Computed values

| Compound | Space group | Functional | Remark | Total magnetic moment per atom [μ_B/atom] |
|---|---|---|---|---|
| sodium cobalt oxide NaCoO₂ | Pmmn | PBEsol | doubtful | 0.18 |
| MgCoGe₂O₆ | C2/c | PBE+U | - | 0.30 |